{"formula": "layered hexagonal (held flat) GaN with Gd on 16.7% of the cation sites", "case": "clamped to the wurtzite phase's (0001) plane at -2% biaxial strain, one quasi-random Ga40Gd8N48 cell", "xc": "r2SCAN+rVV10", "V per cation [Å³]": 25.95, "ratio of the c to the a lattice parameter": 1.788, "average in-plane stress (positive = tensile, negative = compressive) [GPa]": -12.8}
{"formula": "wurtzite GaN:Zn (18.8% of cation sites) with compensating N vacancies (6.25% of N sites)", "case": "stress-free, one Ga39Zn9N45 SQS, homogeneous ferroelectric reversal along the path through the layered-hexagonal nonpolar reference", "xc": "r2SCAN+rVV10", "cell volume per cation at the saddle point [Å³]": 22.37, "axial ratio c/a at the transition state": 1.374, "calculated band-gap energy (at the transition state) [eV]": 0.68}
{"formula": "ZrO2:(Sc,F) in the polar Pca2₁ phase, 6.25% cation-site Sc and 3.12% anion-site F", "case": "unstressed, disorder represented by a single Zr30Sc2O62F2 quasirandom cell", "xc": "r2SCAN+rVV10", "V per cation [Å³]": 33.87, "mean anion polar displacement (fluorite reference) [Å]": 0.287}
{"formula": "polar orthorhombic (Pca21) HfO2 with Sr on 3.12% of the cation sites and compensating vacancies on 1.56% of the O sites", "case": "clamped to the polar phase's (111) plane at +3% biaxial strain, in its own lowest orientation, one quasi-random Hf31SrO63 cell", "xc": "r2SCAN+rVV10", "V per cation [Å³]": 34.50, "average in-plane stress (positive = tensile, negative = compressive) [GPa]": 8.7}
{"formula": "polar orthorhombic (Pca21) Hf0.5Zr0.5O2 with Sc on 6.25% of the cation sites, compensating vacancies on 1.56% of the O sites and uncompensated vacancies on 1.56% of the O sites", "case": "stress-free, one quasi-random Hf15Zr15Sc2O62 cell, uniform polarization reversal with oxygen crossing the cation planes, through Pbcm", "xc": "r2SCAN+rVV10", "cell volume per cation at the saddle point [Å³]": 32.58, "calculated band-gap energy (at the transition state) [eV]": 1.13}
{"formula": "Ti-doped polar orthorhombic Hf0.5Zr0.5O2 (Pca2₁) with Ti on 6.25% of cation sites", "case": "coherent with the (111) plane of the polar phase at +1% biaxial strain, in its own most stable orientation, one SQS supercell (Hf15Zr15Ti2O64)", "xc": "r2SCAN+rVV10", "V per cation [Å³]": 33.62, "average in-plane stress (positive = tensile, negative = compressive) [GPa]": 3.0}
{"formula": "wurtzite AlN containing 25 at.% lanthanum relative to total cations", "case": "unstressed, disorder represented by a single Al36La12N48 quasirandom cell", "xc": "r2SCAN+rVV10", "V per cation [Å³]": 25.08, "ratio of the c to the a lattice parameter": 1.595, "mean internal coordinate u": 0.3838}
{"formula": "zinc blende AlN with In on 41.7% of the cation sites", "case": "stress-free, one quasi-random Al28In20N48 cell", "xc": "r2SCAN+rVV10", "V per cation [Å³]": 24.57}
{"formula": "monoclinic P21/c Hf0.5Zr0.5O2 with 6.25% cation-site Sr doping and 3.12% of O sites vacant for charge compensation", "case": "coherent with the (111) plane of the polar phase at +2% biaxial strain, in its own most stable orientation, one SQS supercell (Hf15Zr15Sr2O62)", "xc": "r2SCAN+rVV10", "V per cation [Å³]": 34.08, "average in-plane stress (positive = tensile, negative = compressive) [GPa]": -1.8}
{"formula": "Zr-doped polar orthorhombic (Pca2_1) HfO2 with Zr on 75% of cation sites, the dopants filling adjacent cation planes normal to the polar phase's c axis in turn", "case": "fully relaxed Zr24Hf8O64 supercell", "xc": "r2SCAN+rVV10", "V per cation [Å³]": 33.69, "mean anion polar displacement (fluorite reference) [Å]": 0.287}
{"formula": "wurtzite GaN containing 16.7 at.% indium relative to total cations", "case": "(0001) film, in-plane biaxial strain -1%, a single quasi-random Ga40In8N48 configuration", "xc": "r2SCAN+rVV10", "V per cation [Å³]": 23.51, "ratio of the c to the a lattice parameter": 1.651, "mean internal coordinate u": 0.3745, "average in-plane stress (positive = tensile, negative = compressive) [GPa]": -4.3}
{"formula": "polar orthorhombic (Pca21) ZrO2 with Zn on 3.12% of the cation sites and compensating vacancies on 1.56% of the O sites", "case": "(111) film at 0% biaxial strain, one quasi-random Zr31ZnO63 cell", "xc": "r2SCAN+rVV10", "V per cation [Å³]": 33.96, "mean anion polar displacement (fluorite reference) [Å]": 0.271, "average in-plane stress (positive = tensile, negative = compressive) [GPa]": 0.4}
{"formula": "yttrium-doped Al0.75Sc0.25N, hexagonal BN-like polymorph with planarity enforced, 8.33% cation-site doping", "case": "pinned to the wurtzite polymorph's (0001) surface mesh, biaxial in-plane strain of +3%, cation disorder from a single Al32Sc12Y4N48 SQS", "xc": "r2SCAN+rVV10", "V per cation [Å³]": 21.93, "ratio of the c to the a lattice parameter": 1.309, "average in-plane stress (positive = tensile, negative = compressive) [GPa]": -8.6}
{"formula": "Ge-doped polar orthorhombic Hf0.5Zr0.5O2 (Pca2₁) with Ge on 6.25% of cation sites", "case": "(111)-oriented film at 0% epitaxial strain, biaxial, one Hf15Zr15Ge2O64 special quasirandom structure, uniform switching through the Pbcm phase, oxygen ions passing through the cation planes", "xc": "r2SCAN+rVV10", "cell volume per cation at the saddle point [Å³]": 32.69, "calculated band-gap energy (at the transition state) [eV]": 4.09}
{"formula": "monoclinic P21/c Hf0.5Zr0.5O2", "case": "coherent with the (111) plane of the polar phase at +2% biaxial strain, in its own most stable orientation, one SQS supercell (Hf16Zr16O64)", "xc": "r2SCAN+rVV10", "V per cation [Å³]": 33.53, "average in-plane stress (positive = tensile, negative = compressive) [GPa]": -2.1}
{"formula": "Hf0.5Zr0.5O2 (polar orthorhombic Pca2₁) doped with La on 6.25% of the cation sublattice and charge-balanced by vacancies on 1.56% of O sites", "case": "(001) film under +3% biaxial strain, one quasirandom Hf15Zr15La2O63 supercell, lowest of the unconstrained polarization-reversal paths found, 32 f.u. reversed", "xc": "r2SCAN+rVV10", "cell volume per cation at the saddle point [Å³]": 35.61, "calculated band-gap energy (at the transition state) [eV]": 3.91}
{"formula": "zinc blende GaN with Ca on 25% of the cation sites and Hf on 25% of the cation sites", "case": "stress-free, one quasi-random Ga24Ca12Hf12N48 cell", "xc": "r2SCAN+rVV10", "V per cation [Å³]": 27.41}
{"formula": "monoclinic (P21/c) ZrO2 with Gd on 6.25% of the cation sites and compensating vacancies on 1.56% of the O sites", "case": "clamped to the polar phase's (001) plane at 0% biaxial strain, in its own lowest orientation, one quasi-random Zr30Gd2O63 cell", "xc": "r2SCAN+rVV10", "V per cation [Å³]": 35.32, "average in-plane stress (positive = tensile, negative = compressive) [GPa]": -1.4}
{"formula": "ZrO2 (polar orthorhombic Pca2₁) doped with Mg on 3.12% of the cation sublattice and charge-balanced by vacancies on 1.56% of O sites", "case": "(111) film, in-plane biaxial strain -2%, a single quasi-random Zr31MgO63 configuration", "xc": "r2SCAN+rVV10", "V per cation [Å³]": 33.17, "mean anion polar displacement (fluorite reference) [Å]": 0.286, "average in-plane stress (positive = tensile, negative = compressive) [GPa]": -7.5}
{"formula": "wurtzite GaN with Li on 4.17% of the cation sites and Ti on 8.33% of the cation sites", "case": "stress-free, one quasi-random Ga42Ti4Li2N48 cell", "xc": "r2SCAN+rVV10", "V per cation [Å³]": 22.76, "ratio of the c to the a lattice parameter": 1.622, "mean internal coordinate u": 0.3775}
{"formula": "zinc- and titanium-codoped wurtzite AlN, with 25% and 25% of cation sites occupied, respectively", "case": "unstressed, disorder represented by a single Al24Zn12Ti12N48 quasirandom cell", "xc": "r2SCAN+rVV10", "V per cation [Å³]": 22.32, "ratio of the c to the a lattice parameter": 1.586, "mean internal coordinate u": 0.3834}
{"formula": "Al-doped, O-deficient tetragonal Hf0.5Zr0.5O2 (P42/nmc) with Al on 12.5% of cation sites and compensating vacancies on 3.12% of O sites", "case": "coherent with the (001) plane of the polar phase at +2% biaxial strain, in its own most stable orientation, one SQS supercell (Hf14Zr14Al4O62)", "xc": "r2SCAN+rVV10", "remark": "the tetragonal cell is distorted, and is tetragonal only on average", "V per cation [Å³]": 33.94, "average in-plane stress (positive = tensile, negative = compressive) [GPa]": 7.4}
{"formula": "wurtzite GaN with Lu on 8.33% of the cation sites", "case": "(0001) film at -2% biaxial strain, one quasi-random Ga44Lu4N48 cell, lowest unconstrained path found for polarization reversal in 48 formula units", "xc": "r2SCAN+rVV10", "cell volume per cation at the saddle point [Å³]": 23.27, "axial ratio c/a at the transition state": 1.709, "calculated band-gap energy (at the transition state) [eV]": 2.40}
{"formula": "wurtzite GaN containing 8.33 at.% lanthanum relative to total cations", "case": "(0001) film under -3% biaxial strain, one quasirandom Ga44La4N48 supercell, lowest of the unconstrained polarization-reversal paths found, 48 f.u. reversed", "xc": "r2SCAN+rVV10", "cell volume per cation at the saddle point [Å³]": 23.71, "axial ratio c/a at the transition state": 1.750, "calculated band-gap energy (at the transition state) [eV]": 1.82}
{"formula": "Hf0.5Zr0.5O2 (polar orthorhombic Pca2₁) doped with Sb on 6.25% of the cation sublattice and charge-balanced by vacancies on 1.56% of O sites", "case": "no applied stress, one quasirandom Hf15Zr15Sb2O63 supercell, single-domain homogeneous reversal, Pbcm-mediated, O crossing from one side of the cation planes to the other", "xc": "r2SCAN+rVV10", "cell volume per cation at the saddle point [Å³]": 33.08, "calculated band-gap energy (at the transition state) [eV]": 2.71}
{"formula": "magnesium- and germanium-codoped wurtzite AlN, with 4.17% and 4.17% of cation sites occupied, respectively", "case": "unstressed, disorder represented by a single Al44Mg2Ge2N48 quasirandom cell", "xc": "r2SCAN+rVV10", "V per cation [Å³]": 20.95, "ratio of the c to the a lattice parameter": 1.603, "mean internal coordinate u": 0.3816}
{"formula": "lanthanum-doped Al0.75Sc0.25N, hexagonal BN-like polymorph with planarity enforced, 8.33% cation-site doping", "case": "pinned to the wurtzite polymorph's (0001) surface mesh, biaxial in-plane strain of -1%, cation disorder from a single Al32Sc12La4N48 SQS", "xc": "r2SCAN+rVV10", "V per cation [Å³]": 22.05, "ratio of the c to the a lattice parameter": 1.471, "average in-plane stress (positive = tensile, negative = compressive) [GPa]": -27.6}
{"formula": "polar orthorhombic (Pca2_1) HfO2, Y on 3.12% of cation sites, Gd on 3.12% of cation sites, compensating O vacancies on 1.56% of O sites", "case": "no applied stress, one quasirandom Hf30YGdO63 supercell, single-domain homogeneous reversal, Pbcm-mediated, O crossing from one side of the cation planes to the other", "xc": "r2SCAN+rVV10", "remark": "4f levels left out", "cell volume per cation at the saddle point [Å³]": 32.80, "calculated band-gap energy (at the transition state) [eV]": 3.79}
{"formula": "wurtzite AlN containing 16.7 at.% lutetium relative to total cations", "case": "(0001) film, in-plane biaxial strain -2%, a single quasi-random Al40Lu8N48 configuration", "xc": "r2SCAN+rVV10", "V per cation [Å³]": 21.94, "ratio of the c to the a lattice parameter": 1.632, "mean internal coordinate u": 0.3791, "average in-plane stress (positive = tensile, negative = compressive) [GPa]": -8.0}
{"formula": "rocksalt-structured GaN with 33.3% of its cation sites taken by Ca and 16.7% by Ta", "case": "unstressed, disorder represented by a single Ga24Ca16Ta8N48 quasirandom cell", "xc": "r2SCAN+rVV10", "V per cation [Å³]": 23.72}
{"formula": "polar orthorhombic (Pca2_1) ZrO2, Y on 6.25% of cation sites, Ti on 3.12% of cation sites, compensating O vacancies on 1.56% of O sites", "case": "mechanically free, single SQS configuration Zr29Y2TiO63, uniform polarization flip, spacer layers turn polar and polar layers turn into spacers", "xc": "r2SCAN+rVV10", "cell volume per cation at the saddle point [Å³]": 34.08, "calculated band-gap energy (at the transition state) [eV]": 3.21}
{"formula": "held-flat layered hexagonal Al0.67Sc0.33N with 12.5% O substituting on the anion sublattice and 4.17% charge-compensating vacancies on the cation sublattice", "case": "unstressed, disorder represented by a single Al30Sc16N42O6 quasirandom cell", "xc": "r2SCAN+rVV10", "V per cation [Å³]": 21.74, "ratio of the c to the a lattice parameter": 1.246}